DFT results

crystal	system	theory	remark	result
low-density a-InGaZnO4 model with ρ = 5.24 g·cm⁻³	In atom (with a share of the trapped electrons; neighbours O at 2.04 and 2.19 Å; nearest metal In at 2.86 Å; 1.75 Å from the defect) at an O vacancy (charge 0; the missing O was bonded to 2 In and 2 Zn; nearest metals In at 1.8 Å, In at 2.2 Å, Zn at 2.5 Å and Zn at 2.6 Å)	HSE06 ΔSCF on r2SCAN geometries	not checked against measurements; a learned potential made the glass	XPS chemical shift ΔE_b of the In 3d level relative to its mean in the defect-free film 0.80 eV
amorphous In-Ga-Zn oxide (In:Ga:Zn = 1:2:1)	In atom (with a share of the trapped electrons; neighbours O at 2.09, 2.12 and 2.21 Å; nearest metal Ga at 2.56 Å; 6.19 Å from the defect) at interstitial H (charge -1; as a hydroxyl; nearest metals Zn at 2.3 Å, Ga at 2.4 Å, Zn at 2.9 Å, In at 2.9 Å and Ga at 3.0 Å)	LAK ΔSCF on r2SCAN geometries	not checked against measurements; a learned potential made the glass; metals trap two of the electrons, and in HSE06 such forms are almost never as stable as charge +1; includes a lasting rearrangement of the glass; without the cell's charged background, about 0.2 eV higher per unit of positive charge	XPS chemical shift ΔE_b of the In 3d level relative to its mean in the defect-free film -0.15 eV
amorphous InGaZnO_x (In/Ga/Zn molar ratio 1/1/4)	In atom (neighbours O at 2.08, 2.13, 2.14, 2.16 and 2.62 Å; nearest metal Zn at 3.02 Å; 2.49 Å from the defect) at interstitial H (charge +1; as a hydroxyl; nearest metals Zn at 2.3 Å, Zn at 2.4 Å, Zn at 2.4 Å, In at 2.5 Å and Zn at 2.6 Å)	r2SCAN ΔSCF	not checked against measurements; a learned potential made the glass; includes a lasting rearrangement of the glass; without the cell's charged background, about 0.2 eV higher per unit of positive charge	XPS chemical shift ΔE_b of the In 3d level relative to its mean in the defect-free film 0.72 eV
amorphous InGaZnO_x (In/Ga/Zn molar ratio 5/1/6)	In atom (neighbours O at 2.07, 2.09, 2.11, 2.12 and 2.19 Å; nearest metal Zn at 3.06 Å), quenched sample no. 3, free of defects	LAK ΔSCF on r2SCAN geometries	not checked against measurements; a learned potential made the glass	XPS chemical shift ΔE_b of the In 3d level relative to its mean in the defect-free film -0.42 eV
amorphous In-Ga oxide (In:Ga = 2:1)	In atom (with a share of the trapped electrons; neighbours O at 2.07, 2.18, 2.27 and 2.62 Å; nearest metal In at 2.78 Å; 2.53 Å from the defect) at interstitial H (charge -1; as a hydroxyl; nearest metals Ga at 2.4 Å, In at 2.5 Å, Ga at 2.6 Å, In at 2.6 Å and In at 2.7 Å)	LAK ΔSCF on r2SCAN geometries	not checked against measurements; a learned potential made the glass; metals trap two of the electrons, and in HSE06 such forms are almost never as stable as charge +1; without the cell's charged background, about 0.2 eV higher per unit of positive charge	XPS chemical shift ΔE_b of the In 3d level relative to its mean in the defect-free film -0.36 eV
CuAu-type InGaAs2	pair made of interstitial H and an As-site vacancy, In and Ga in alternate (001) planes (the real alloy is mostly random), charge 0, atom: In with 3 As at 2.67 to 2.78 Å and 1 In at 2.97 Å, 2.2 Å from the defect	PBEsol ΔSCF on r2SCAN geometries	such values missed their lab check, which had only other elements; one k-point can split like atoms by about 0.3 eV	change in indium 3d binding energy from its perfect-crystal value -0.14 eV
a-In2O3	In atom (neighbours O at 2.13, 2.13, 2.13, 2.15 and 2.21 Å; nearest metal In at 3.16 Å; 2.47 Å from the defect) at an O vacancy (charge +2; the missing O was bonded to 3 In; nearest metals In at 2.5 Å, In at 2.9 Å, In at 3.2 Å, In at 3.6 Å and In at 3.8 Å)	LAK ΔSCF on r2SCAN geometries	not checked against measurements; a learned potential made the glass; includes a lasting rearrangement of the glass; without the cell's charged background, about 0.2 eV higher per unit of positive charge	XPS chemical shift ΔE_b of the In 3d level relative to its mean in the defect-free film 0.41 eV
amorphous In-Ga oxide (In:Ga = 1:1)	In atom (neighbours O at 2.06, 2.07, 2.12, 2.14 and 2.34 Å; nearest metal Ga at 3.19 Å; 2.56 Å from the defect) at interstitial H (charge +1; as a hydroxyl; nearest metals Ga at 2.4 Å, In at 2.6 Å, In at 2.6 Å, In at 2.9 Å and In at 3.2 Å)	HSE06 ΔSCF on r2SCAN geometries	not checked against measurements; a learned potential made the glass; without the cell's charged background, about 0.2 eV higher per unit of positive charge	XPS chemical shift ΔE_b of the In 3d level relative to its mean in the defect-free film 0.78 eV
amorphous In-Ga-Zn oxide (In:Ga:Zn = 4:2:3)	In atom (with a share of the trapped electrons; neighbours O at 2.12, 2.13, 2.13 and 2.14 Å; nearest metal In at 2.89 Å; 2.88 Å from the defect) at interstitial H (charge -1; as a hydroxyl; nearest metals Zn at 2.4 Å, Zn at 2.4 Å, Ga at 2.5 Å, Zn at 2.6 Å and Ga at 2.8 Å)	r2SCAN ΔSCF	not checked against measurements; a learned potential made the glass; it may ionize in a larger cell; metals trap two of the electrons, and in HSE06 such forms are almost never as stable as charge +1; without the cell's charged background, about 0.2 eV higher per unit of positive charge	XPS chemical shift ΔE_b of the In 3d level relative to its mean in the defect-free film -0.46 eV
amorphous InGaZnO_x (In/Ga/Zn molar ratio 2/1/1)	In atom (neighbours O at 2.05, 2.13, 2.26, 2.28 and 2.40 Å; H at 1.83 Å; nearest metal Ga at 3.05 Å; 1.83 Å from the defect) at an O vacancy holding one H (charge +1; as H on metal; the missing O was bonded to 3 In and 1 Zn; nearest metals In at 1.9 Å, In at 2.2 Å, In at 2.3 Å, Ga at 3.5 Å and Zn at 3.5 Å)	LAK ΔSCF on r2SCAN geometries	not checked against measurements; a learned potential made the glass; includes a lasting rearrangement of the glass; without the cell's charged background, about 0.2 eV higher per unit of positive charge	XPS chemical shift ΔE_b of the In 3d level relative to its mean in the defect-free film 0.19 eV
amorphous InGaZnO_x (In/Ga/Zn molar ratio 1/1/2)	metal with a share of the trapped electrons at an O vacancy holding one H (charge -1; with two electrons trapped on metals)	LAK ΔSCF on r2SCAN geometries	not checked against measurements; a learned potential made the glass; without the cell's charged background, about 0.2 eV higher per unit of positive charge; most sites may ionize in a larger cell; most sites include a lasting rearrangement of the glass; most sites are probably less stable than at charge +1	In 3d BE shift vs. the defect-free film's In mean (average of 14 In sites) -0.37 eV; ΔE_B(In 3d) relative to the In average in the defect-free film (minimum of 14 In sites) -0.74 eV; In 3d BE shift vs. the defect-free film's In mean (highest of 14 sites occupied by In) -0.01 eV; average In 3d binding energy shift of the 3 In atoms coordinated by 3 O, with respect to the In average in the defect-free film -0.14 eV; average In 3d binding energy shift of the 9 In atoms coordinated by 4 O, with respect to the In average in the defect-free film -0.46 eV
amorphous InGaZnO_x (In/Ga/Zn molar ratio 3/1/2)	metal atom (of those within 4 Å) whose 1s level changes most at an O vacancy (charge +2)	HSE06 ΔSCF on r2SCAN geometries	not checked against measurements; a learned potential made the glass; without the cell's charged background, about 0.2 eV higher per unit of positive charge; some sites include a lasting rearrangement of the glass	In 3d BE shift vs. the defect-free film's In mean (average of 12 In sites) 0.54 eV; ΔE_B(In 3d) relative to the In average in the defect-free film (minimum of 12 In sites) -0.01 eV; In 3d BE shift vs. the defect-free film's In mean (highest of 12 sites occupied by In) 0.98 eV; average In 3d binding energy shift of the 4 In atoms coordinated by 4 O, with respect to the In average in the defect-free film 0.73 eV; average In 3d binding energy shift of the 8 In atoms coordinated by 5 O, with respect to the In average in the defect-free film 0.45 eV; Zn 2p BE shift vs. the defect-free film's Zn mean (average of 9 Zn sites) 0.64 eV